{"formula": "Ir", "sg": "#225", "case": "cleavage along the (211) plane, cleaved between atomic layers spaced 0.78 Å apart", "xc": "DFT (r2SCAN)", "remark": "not checked against measurements", "relaxed work of separation (both faces together, in the 1×1 cell) [J/m²]": 6.00, "rigid work of separation (both faces together, unrelaxed) [J/m²]": 6.34, "peak traction (in rigid separation) [GPa]": 41.2, "opening at the peak traction [Å]": 0.45, "rigid work of separation per broken bond [eV]": 0.72}
{"formula": "gaseous triethylarsine (AsEt3)", "case": "C atom (bonded to 2 H, C and As; one of 3 alike), one molecule in free space", "xc": "RPBE ΔSCF on r2SCAN+rVV10 geometries", "remark": "its lab check passed, but lacked some of these elements", "core-level C 1s binding energy (from the vacuum level, calibrated to one measured line) [eV]": 289.88, "core-level C 1s binding-energy shift (relative to C bonded to 4 H in gaseous CH4) [eV]": -0.96}
{"formula": "amorphous SiO2 with 4.1 OH per nm²", "case": "surface Si atom (bonded to 3 O, and to O of the adsorbate; 1.8 Å below the adsorbate-free surface's top heavy atom) beside the adsorbed product of the step OH* + CF3COOH → O2CCF3* + H2O, coverage 0.69 per nm²", "xc": "HSE06 ΔSCF on r2SCAN+rVV10 geometries", "remark": "its lab check passed, but had no case like this; one small patch, and a learned potential made the glass; the surface is metastable, as it has a lower form; the product may have lower forms", "core-level Si 2p3/2 binding energy (from the vacuum level of the adsorbate-free surface, calibrated to one measured line) [eV]": 109.39, "core-level Si 2p3/2 binding-energy shift (relative to the substrate's own line) [eV]": 0.48}
{"formula": "the reaction SiCl4* → SiCl3* + Cl* on Si-terminated tetragonal WSi2(112)", "xc": "rev-vdW-DF2", "remark": "this method missed its lab check; the saddle is mainly another motion than the bond's breaking", "activation barrier from the adsorbed reactant [eV]": 0.43, "energy of the transition state relative to the gas-phase reactant [eV]": 0.02}
{"formula": "GaInZnO4", "sg": "#160", "case": "vanadium substituting for zinc", "xc": "hybrid DFT (HSE06)", "remark": "less sure for a partly filled d or f shell; the host's gap may be too narrow; this method missed its lab check", "transition level above valence band (+3/+2) [eV]": 1.55, "transition level below conduction band (+3/+2) [eV]": 1.49, "transition level above valence band (+2/+1) [eV]": 2.05, "transition level below conduction band (+2/+1) [eV]": 0.98}
{"formula": "B2 AlPd", "sg": "#221", "xc": "r2SCAN + SOC", "remark": "not checked against measurements", "Fermi surface area summed over both spins [Å⁻²]": 37.5, "mean Fermi velocity [×10⁵ m/s]": 11.3, "density of states at the Fermi level [states/(eV atom)]": 0.296}
{"formula": "amorphous phase of In-Ga-Zn-O with 3:2:1 cation stoichiometry", "case": "O atom (neighbours Zn at 1.99 Å (which has 4 O), In at 2.16 Å (5 O), In at 2.17 Å (6 O), In at 2.46 Å (3 O); 2.4 Å from the defect) at an O vacancy (charge 0; the missing O was bonded to 3 In and 1 Ga; nearest metals In at 1.4 Å, Ga at 2.1 Å, In at 2.3 Å, In at 2.6 Å and Zn at 3.3 Å)", "xc": "LAK on r2SCAN geometries", "remark": "such values missed their lab check; a learned potential made the glass; it may ionize in a larger cell; the sign means little, as η is near 1", "quadrupole coupling C_Q of ¹⁷O [MHz]": -2.16, "field-gradient asymmetry η": 0.88}
{"formula": "AlN, layered hexagonal, buckling suppressed by constraint, Sc dopant on 45.8% of cation sites", "case": "fully relaxed Al26Sc22N48 supercell, one special quasi-random structure", "xc": "DFT (PBEsol)", "lattice constant a [Å]": 3.484, "lattice constant c [Å]": 4.310}
{"formula": "Al(CH3)Cl2(ads) on Ni(111)", "xc": "rev-vdW-DF2", "remark": "this method missed its lab check; a bond is so stretched that an adsorbate may be little more than its pieces; some starts fell apart, so it may be short-lived", "adsorption energy (negative if bound) [eV]": -1.80, "formation energy (against Al(s), CH4(g), HCl(g) and H2(g)) [eV]": -3.33}
{"formula": "In on Al's site near the interface of amorphous Al2O3 on amorphous InGaZn4O7", "case": "2.1 Å into the amorphous Al2O3 from interface 1, at a site bonded to 4 O", "xc": "HISS", "remark": "one site in one model; shallow levels aren't counted", "stable charge across the gap of amorphous InGaZn4O7 [e]": 0.00}
{"formula": "single Ga atom on free-standing monolayer 1H-WS2 with a V_WS6 vacancy complex (one W and its six S neighbours missing)", "xc": "RPBE on r2SCAN+rVV10 geometries", "remark": "the same calculation in r2SCAN+rVV10 missed its lab check; the empty opening is metastable", "binding energy (at its deepest site, against the free atom, positive if bound) [eV]": 5.75, "energy relative to an adatom on the pristine sheet (at its deepest site) [eV]": -5.45}
{"formula": "glassy HfSiO4", "case": "reaction Hf-O + H2 → Hf-H + H-O of one molecule with one Hf-O bond, in the product formed at one 2.1 Å bond chosen for its low-lying saddle point, between the attacked Hf (bonded to 5 O) and the leaving O (bonded to 3 Hf, at 97° and 108° to the bond)", "xc": "r2SCAN+rVV10", "remark": "a learned potential made the glass; the attacked bond doesn't fully break", "Bader charge of the attacked Hf [e]": 2.52, "Bader charge of the leaving O [e]": -1.33, "Bader charge of the molecule's attacking H [e]": -0.53, "Bader charge of the transferred H [e]": 0.66}